Calculated properties

Task: estimate the DFT (PBEsol) result for He in an interstitial position (He_i) in rhombohedral perovskite lanthanum aluminate (in the lowest-energy configuration along its migration path) (remark: rough, as the host's stress is far from linear; depends on the cell's size; not checked against measurements).
Answer: lowest principal value of the force dipole tensor at defect charge q = 0 (positive when it dilates the crystal) -0.4 eV, P2 (q = 0), elastic dipole tensor eigenvalue with P1 ≤ P2 ≤ P3 (positive for expansion) 8.9 eV and highest principal component of the elastic dipole tensor, P_max (charge state 0, positive for expansion of the host) 13.0 eV

Q: What does HSE06 hybrid DFT give for O on C's site next to Sn on C's site in C (Fd-3m) (in its lowest form at each charge)?
A: The lowest principal elastic dipole moment at charge -1 and EF = Ev (positive sign: defect expands the lattice) is 22.1 eV, the middle principal elastic dipole moment at charge -1, Fermi level at VBM (sign convention: positive expands the crystal) is 62.2 eV and the P_max(q = -1, EF = E_VBM), largest eigenvalue of the elastic dipole tensor (positive = expansion) is 84.0 eV.

Task: estimate the r2SCAN meta-GGA result for C on O's site next to Fe on Ga's site in beta-Ga2O3 (C2/m) (in its lowest form at each charge) (remark: the supercell may bias an open shell's anisotropy; not checked against measurements).
Answer: lowest principal elastic dipole moment at charge -1 and EF = Ev (positive sign: defect expands the lattice) 4.0 eV, middle principal elastic dipole moment at charge -1, Fermi level at VBM (sign convention: positive expands the crystal) 8.6 eV and P_max(q = -1, EF = E_VBM), largest eigenvalue of the elastic dipole tensor (positive = expansion) 10.6 eV

Task: estimate the r2SCAN meta-GGA result for a Mg–vacancy defect pair (Mg_B–V_N) in c-boron nitride (lowest-energy configuration for each charge state) (remark: not checked against measurements).
Answer: lowest principal elastic dipole moment at charge -1 and EF = Ev (positive sign: defect expands the lattice) 8.3 eV, middle principal elastic dipole moment at charge -1, Fermi level at VBM (sign convention: positive expands the crystal) 9.4 eV and P_max(q = -1, EF = E_VBM), largest eigenvalue of the elastic dipole tensor (positive = expansion) 27.8 eV

Q: What does r2SCAN meta-GGA give for an Al–Al defect pair (Al_Zr–Al_Zr) in monoclinic zirconia (lowest-energy configuration for each charge state) (remark: not checked against measurements)?
A: The lowest principal value of the force dipole tensor at defect charge q = 0 (positive when it dilates the crystal) is -28.9 eV, the P2 (q = 0), elastic dipole tensor eigenvalue with P1 ≤ P2 ≤ P3 (positive for expansion) is -13.2 eV and the highest principal component of the elastic dipole tensor, P_max (charge state 0, positive for expansion of the host) is -1.3 eV.

Task: estimate the HSEsol result for a Mg–Mg defect pair (Mg_Si–Mg_Si) in alpha-quartz silica (#154) (lowest-energy configuration for each charge state) (remark: the supercell may bias an open shell's anisotropy; depends on the cell's size; not checked against measurements).
Answer: lowest principal elastic dipole moment at charge -1 and EF = Ev (positive sign: defect expands the lattice) -2.8 eV, middle principal elastic dipole moment at charge -1, Fermi level at VBM (sign convention: positive expands the crystal) 6.9 eV and P_max(q = -1, EF = E_VBM), largest eigenvalue of the elastic dipole tensor (positive = expansion) 13.9 eV

Q: What does DD-r²SCAN give for C on Si's site next to Mg on Si's site in beta-Si3N4 (P63/m) (in its lowest form at each charge) (remark: the supercell may bias an open shell's anisotropy; not checked against measurements)?
A: The lowest principal elastic dipole moment at charge -1 and EF = Ev (positive sign: defect expands the lattice) is -0.3 eV, the middle principal elastic dipole moment at charge -1, Fermi level at VBM (sign convention: positive expands the crystal) is 2.0 eV and the P_max(q = -1, EF = E_VBM), largest eigenvalue of the elastic dipole tensor (positive = expansion) is 22.0 eV.

Task: estimate the DD-r²SCAN result for a Cl–Ti defect pair (Cl_C–Ti_Si) in 4H-silicon carbide (lowest-energy configuration for each charge state) (remark: the spin is unsure; not checked against measurements).
Answer: lowest principal elastic dipole moment at charge +1 and EF = Ev (positive sign: defect expands the lattice) 10.6 eV, middle principal elastic dipole moment at charge +1, Fermi level at VBM (sign convention: positive expands the crystal) 29.7 eV and P_max(q = +1, EF = E_VBM), largest eigenvalue of the elastic dipole tensor (positive = expansion) 33.4 eV

Q: What does r2SCAN meta-GGA give for an O–Sc defect pair (O_N–Sc_Ga) in hexagonal gallium nitride (lowest-energy configuration for each charge state) (remark: not checked against measurements)?
A: The lowest principal elastic dipole moment at charge +1 and EF = Ev (positive sign: defect expands the lattice) is 2.7 eV, the middle principal elastic dipole moment at charge +1, Fermi level at VBM (sign convention: positive expands the crystal) is 8.8 eV and the P_max(q = +1, EF = E_VBM), largest eigenvalue of the elastic dipole tensor (positive = expansion) is 10.5 eV.

Task: estimate the HSE06 hybrid DFT result for F on O's site next to Lu on Hf's site in monoclinic HfO2 (P21/c) (in its lowest form at each charge) (remark: the supercell may bias an open shell's anisotropy; not checked against measurements).
Answer: lowest principal elastic dipole moment at charge -1 and EF = Ev (positive sign: defect expands the lattice) 5.6 eV, middle principal elastic dipole moment at charge -1, Fermi level at VBM (sign convention: positive expands the crystal) 6.9 eV and P_max(q = -1, EF = E_VBM), largest eigenvalue of the elastic dipole tensor (positive = expansion) 12.6 eV

Task: estimate the r2SCAN meta-GGA result for a Si–vacancy defect pair (Si_Zn–V_Zn) in zincblende zinc sulfide (in the lowest-energy configuration along its migration path) (remark: not checked against measurements).
Answer: lowest principal value of the force dipole tensor at defect charge q = 0 (positive when it dilates the crystal) -4.9 eV, P2 (q = 0), elastic dipole tensor eigenvalue with P1 ≤ P2 ≤ P3 (positive for expansion) -4.8 eV and highest principal component of the elastic dipole tensor, P_max (charge state 0, positive for expansion of the host) -3.2 eV

Q: What does HSE06 hybrid DFT give for a Ge–Li defect pair (Ge_Al–Li_Al) in wurtzite aluminum nitride (#186) (lowest-energy configuration for each charge state) (remark: not checked against measurements)?
A: The lowest principal elastic dipole moment at charge -1 and EF = Ev (positive sign: defect expands the lattice) is -2.3 eV, the middle principal elastic dipole moment at charge -1, Fermi level at VBM (sign convention: positive expands the crystal) is 8.3 eV and the P_max(q = -1, EF = E_VBM), largest eigenvalue of the elastic dipole tensor (positive = expansion) is 8.6 eV.

Q: What does r2SCAN meta-GGA give for a Sn–vacancy defect pair (Sn_Sc–V_Sc) in cubic scandium oxide (in the lowest-energy configuration along its migration path) (remark: a rival form or path lies close; not checked against measurements)?
A: The lowest principal elastic dipole moment at charge -2 and EF = Ev (positive sign: defect expands the lattice) is 5.9 eV, the middle principal elastic dipole moment at charge -2, Fermi level at VBM (sign convention: positive expands the crystal) is 6.3 eV and the P_max(q = -2, EF = E_VBM), largest eigenvalue of the elastic dipole tensor (positive = expansion) is 14.5 eV.

Q: What does r2SCAN meta-GGA give for In on Si's site next to interstitial Cr in diamond cubic Si (Fd-3m) (in its lowest form at each charge)?
A: The lowest principal value of the force dipole tensor at defect charge q = 0 (positive when it dilates the crystal) is 9.9 eV, the P2 (q = 0), elastic dipole tensor eigenvalue with P1 ≤ P2 ≤ P3 (positive for expansion) is 9.9 eV and the highest principal component of the elastic dipole tensor, P_max (charge state 0, positive for expansion of the host) is 12.6 eV.

Q: What does r2SCAN meta-GGA give for Mn in an interstitial position (Mn_i) in zircon-type ZrSiO4 (in the lowest-energy configuration along its migration path) (remark: the supercell may bias an open shell's anisotropy; not checked against measurements)?
A: The lowest principal value of the force dipole tensor at defect charge q = 0 (positive when it dilates the crystal) is 12.3 eV, the P2 (q = 0), elastic dipole tensor eigenvalue with P1 ≤ P2 ≤ P3 (positive for expansion) is 17.9 eV and the highest principal component of the elastic dipole tensor, P_max (charge state 0, positive for expansion of the host) is 21.4 eV.

Task: estimate the HSE06 hybrid DFT result for a Ga–Y defect pair (Ga_Al–Y_Al) in corundum (alumina) (lowest-energy configuration for each charge state) (remark: not checked against measurements).
Answer: lowest principal elastic dipole moment at charge -2 and EF = Ev (positive sign: defect expands the lattice) 30.5 eV, middle principal elastic dipole moment at charge -2, Fermi level at VBM (sign convention: positive expands the crystal) 58.3 eV and P_max(q = -2, EF = E_VBM), largest eigenvalue of the elastic dipole tensor (positive = expansion) 58.3 eV

Task: estimate the DD-r²SCAN result for a Pt-on-Sn substitution (Pt_Sn) in cassiterite (tin dioxide) (lowest-energy configuration for each charge state) (remark: not checked against measurements).
Answer: lowest principal value of the force dipole tensor at defect charge q = 0 (positive when it dilates the crystal) -5.7 eV, P2 (q = 0), elastic dipole tensor eigenvalue with P1 ≤ P2 ≤ P3 (positive for expansion) -4.7 eV and highest principal component of the elastic dipole tensor, P_max (charge state 0, positive for expansion of the host) -4.3 eV

Task: estimate the DD-r²SCAN result for a Sc–H defect pair (Sc_Hf–H_i) in ordered Hf0.5Zr0.5O2 (#7) (alloy with ordered site occupancies, energetically preferred defect structure taken separately for each charge) (remark: not checked against measurements).
Answer: lowest principal value of the force dipole tensor at defect charge q = 0 (positive when it dilates the crystal) -0.7 eV, P2 (q = 0), elastic dipole tensor eigenvalue with P1 ≤ P2 ≤ P3 (positive for expansion) 2.4 eV and highest principal component of the elastic dipole tensor, P_max (charge state 0, positive for expansion of the host) 4.9 eV

Task: estimate the r2SCAN meta-GGA result for a N–N defect pair (N_O–N_O) in tetragonal germanium dioxide (lowest-energy configuration for each charge state) (remark: the supercell may bias an open shell's anisotropy; not checked against measurements).
Answer: lowest principal elastic dipole moment at charge -1 and EF = Ev (positive sign: defect expands the lattice) 4.7 eV, middle principal elastic dipole moment at charge -1, Fermi level at VBM (sign convention: positive expands the crystal) 8.4 eV and P_max(q = -1, EF = E_VBM), largest eigenvalue of the elastic dipole tensor (positive = expansion) 9.3 eV

Task: estimate the HSE06 hybrid DFT result for a P–S defect pair (P_Ge–S_Ge) in diamond-cubic germanium (#227) (lowest-energy configuration for each charge state).
Answer: lowest principal elastic dipole moment at charge +1 and EF = Ev (positive sign: defect expands the lattice) -5.8 eV, middle principal elastic dipole moment at charge +1, Fermi level at VBM (sign convention: positive expands the crystal) -5.8 eV and P_max(q = +1, EF = E_VBM), largest eigenvalue of the elastic dipole tensor (positive = expansion) 12.2 eV

Task: estimate the HSE06 hybrid DFT result for Nb on Ga's site in zinc-blende GaAs (F-43m) (in its lowest form at each charge).
Answer: lowest principal elastic dipole moment at charge +1 and EF = Ev (positive sign: defect expands the lattice) 3.5 eV, middle principal elastic dipole moment at charge +1, Fermi level at VBM (sign convention: positive expands the crystal) 3.5 eV and P_max(q = +1, EF = E_VBM), largest eigenvalue of the elastic dipole tensor (positive = expansion) 5.1 eV

Task: estimate the HSE06 hybrid DFT result for B on Be's site next to interstitial H in wurtzite BeO (P63mc) (in its lowest form at each charge) (remark: the pair may not be bound; not checked against measurements).
Answer: lowest principal elastic dipole moment at charge +2 and EF = Ev (positive sign: defect expands the lattice) -0.4 eV, middle principal elastic dipole moment at charge +2, Fermi level at VBM (sign convention: positive expands the crystal) 0.1 eV and P_max(q = +2, EF = E_VBM), largest eigenvalue of the elastic dipole tensor (positive = expansion) 14.7 eV